First-principles data

Within r²SCAN on HSE06 geometries, a titanium interstitial (Ti_i) in Si (elemental silicon) (charge +2, spin 1, about C3v symmetry, nucleus: Ti with 10 Si at 2.48 to 2.81 Å, part of the defect and with the most spin) is found to have a Voronoi spin population of the atom of 1.234 electrons.

Interstitial W in monoclinic HfO2 [P21/c] (charge -1, spin 1/2, about C1 symmetry, nucleus: W with 5 O at 2.11 to 2.28 Å and 2 Hf at 2.55 to 2.58 Å, part of the defect and with the most spin) was studied in DD-PBE0 on HSE06 geometries, where its Voronoi spin population of the atom equals 0.708 electrons.

Within DFT-HSE06, a vacant oxygen site (Va_O) in orthorhombic Si2N2O (disilicon dinitride oxide) [Cmc2_1] (charge -1, spin 1/2, about C1 symmetry, nucleus: Si with 3 N at 1.79 to 1.83 Å and 1 Si at 2.38 Å, 2.38 Å from the atom with the most spin) is found to have a Voronoi spin population of the atom of 0.262 electrons, a s contribution to the site's PAW-sphere spin magnetisation of 0.001 electrons, a Np↑ − Np↓ in the atom's PAW sphere of 0.046 electrons and a d contribution to the site's PAW-sphere spin magnetisation of 0.028 electrons.

Within DD-PBE0 on HSE06 geometries, the aluminum–hydrogen complex (Al_Si–H_i) in β-trisilicon tetranitride (charge -1, spin 1/2, about Cs symmetry, nucleus: Si with 4 N at 1.70 to 1.75 Å, 3.0 Å from the atom with the most spin, mean of 2 alike) (remark: this charge is never the stable one) is found to have a Voronoi spin population of the atom of 0.000 electrons.

Within DD-PBE0 on HSE06 geometries, copper incorporated on the titanium sublattice (Cu_Ti) in rutile (titanium(IV) oxide) (charge -1, spin 1, about D2h symmetry, nucleus: Ti with 6 O at 1.92 to 2.00 Å, 3.54 Å from the atom with the most spin, mean of 4 alike) is found to have a Voronoi spin population of the atom of 0.008 electrons.

A single vacancy (Va_Ge) in Ge (germanium) (at the measured lattice, charge -1, spin 1/2, about Cs symmetry, nucleus: Ge with 3 Ge at 2.49 Å, with the most spin) was studied in DD-PBE0 on HSE06 geometries (remark: probably depends on the cell's size; sensitive to the k-mesh), where its Voronoi spin population of the atom equals 0.216 electrons.

The iron–vacancy complex (Fe_Ga–Va_N) in GaN (gallium mononitride) (charge +1, spin 5/2, about Cs symmetry, nucleus: Ga with 4 N at 1.94 to 1.95 Å, 3.19 Å from the atom with the most spin, mean of 2 alike) was studied in PBEsol on HSE06 geometries, where its Voronoi spin population of the atom equals 0.018 electrons.

Sn on Si's site next to interstitial F in α-quartz SiO2 [P3221] (charge 0, spin 1/2, about C1 symmetry, nucleus: Si with 4 O at 1.60 to 1.62 Å, 3.81 Å from the atom with the most spin) was studied in DD-PBE0 on HSE06 geometries (remark: HSE06, which gave the structure, may spread the hole too far), where its Voronoi spin population of the atom equals 0.000 electrons.

Within DD-PBE0 on HSE06 geometries, Cl on C's site next to a vacancy of Si in 4H-SiC [P63mc] (4H polytype, charge +2, spin 3/2, on the hexagonal site of Si and the quasi-cubic site of C, about Cs symmetry, nucleus: Si with 4 C at 1.85 to 1.90 Å, 1.85 Å from the atom with the most spin, mean of 2 alike) (remark: a state with opposed spins is lower; the ground state is unsure) is found to have a Voronoi spin population of the atom of 0.012 electrons.

Within DD-PBE0 on HSE06 geometries, a vacant silicon site (Va_Si) in zircon-type hafnium(IV) silicate (charge -3, spin 1/2, about Cs symmetry, nucleus: Hf with 8 O at 2.05 to 2.26 Å, 2.05 Å from the atom with the most spin) (remark: this charge is never the stable one) is found to have a Voronoi spin population of the atom of -0.004 electrons.

A vacant tin site (Va_Sn) in rutile tin(IV) oxide [P4_2/mnm] (charge -3, spin 1/2, about C1 symmetry, nucleus: Sn with 6 O at 2.04 to 2.08 Å, 3.97 Å from the atom with the most spin) was studied in PBEsol on HSE06 geometries, where its Voronoi spin population of the atom equals -0.001 electrons.

Within DFT-HSE06, N on Si's site in zinc-blende SiGe [F-43m] (an ordered alloy, charge 0, spin 1/2, about Td symmetry, nucleus: Si with 4 Ge at 2.39 to 2.44 Å, 2.44 Å from the atom with the most spin, mean of 12 alike) is found to have a Voronoi spin population of the atom of 0.016 electrons, a s contribution to the site's PAW-sphere spin magnetisation of 0.001 electrons, a Np↑ − Np↓ in the atom's PAW sphere of 0.001 electrons and a d contribution to the site's PAW-sphere spin magnetisation of 0.001 electrons.